CsAuI4O12 in I-4; r²SCAN; D_calc: 4.66 g/cm^3; formation energy ΔEcp relative to the most competing phases: 78 meV/atom; cohesive energy: 2.78 eV atom⁻¹
Ni2TiP2 in P-3m1; r²SCAN; D_calc: 5.70 g/cm^3; formation energy ΔEcp relative to the most competing phases: 18 meV/atom; cohesive energy: 5.02 eV atom⁻¹; N(EF): 0.78 per eV per atom
BeTlNaF4 in I-4; r²SCAN; D_calc: 4.53 g/cm^3
Al4Ba in I4/mmm; r²SCAN; D_calc: 3.45 g/cm^3; formation energy ΔEcp relative to the most competing phases: -106 meV/atom; cohesive energy: 3.56 eV atom⁻¹; N(EF): 0.23 per eV per atom; vs expt.: density 3.54 g/cm³ (X-ray density)
Ga2Be5Cu2Ni3 in I4mm; r²SCAN; D_calc: 6.56 g/cm^3; formation energy ΔEcp relative to the most competing phases: 53 meV/atom; cohesive energy: 4.13 eV atom⁻¹; N(EF): 0.32 per eV per atom
FeYBa2O6 in Fm-3m; r²SCAN; D_calc: 6.24 g/cm^3; formation energy ΔEcp relative to the most competing phases: -13 meV/atom; cohesive energy: 5.73 eV atom⁻¹
LaMg3P3 in P63/mmc; PBEsol; D_calc: 3.13 g/cm^3
YPI in C2/m; r2SCAN+rVV10; D_calc: 4.35 g/cm^3; cohesive energy: 4.51 eV atom⁻¹; N(EF): 0.102 per eV per atom
LiSi5BO12 in P2; r²SCAN; D_calc: 1.94 g/cm^3; formation energy ΔEcp relative to the most competing phases: 72 meV/atom; cohesive energy: 6.29 eV atom⁻¹
Pb in Fm-3m; PBE; D_calc: 10.74 g/cm^3; formation energy ΔEcp relative to the most competing phases: -2 meV/atom; cohesive energy: 2.95 eV atom⁻¹; N(EF): 0.54 per eV per atom; vs expt.: density 11.34 g/cm³ (cast), cohesive energy 2.04 eV per atom (sublimation energy)
ThBa2C6 in P2_1/c; r2SCAN+rVV10; D_calc: 5.40 g/cm^3; formation energy ΔEcp relative to the most competing phases: 33 meV/atom; cohesive energy: 6.53 eV atom⁻¹; N(EF): 0.20 per eV per atom
sodium ferrate in Cmcm; r2SCAN+U; D_calc: 2.94 g/cm^3; formation energy ΔEcp relative to the most competing phases: 127 meV/atom